When Sn₂ScLiO₆ [R3] (uniaxial [0001] strain of +1.2%) is calculated with HSE06, the volume is 11.5 Å³/atom.
When RbNa2BN2 [I4/mmm] (on the lattice of KNa2BN2) is calculated with DD-r2SCANH, the theoretical smallest direct gap is 5.355 eV.
We ran PBEsol on Al₂Mg₃O₆ [R3m] (cell parameters taken from Mg₃Ga₂O₆) and found that its static dielectric constant is 13.6.
We ran MN12-SX on Al₂AsSbO₈ [Cmmm] and found that its theoretical smallest direct gap is 4.302 eV.
We ran PBEsol on ZrPtZnIn [F-43m] (remark: without LO-TO splitting) and found that its highest zone-center phonon frequency is 173 cm-1.
When SnSi₂Ge₃ [Cm] is calculated with HSE06, the volume is 23.6 Å³/atom.
When Ta₂TiSi₆ [C222] is calculated with HSE06, the density of states within about 0.2 eV of the Fermi level is 0.191 states/eV per atom.
We ran HSE06 on Al₂In₂NP₃ [Pmm2] (uniaxial [010] strain of +3%) and found that its theoretical smallest direct gap is 0.871 eV, its energy relative to the unstrained cell is 7.283 meV/atom and its uniaxial stress, positive in tension is 3.857 GPa.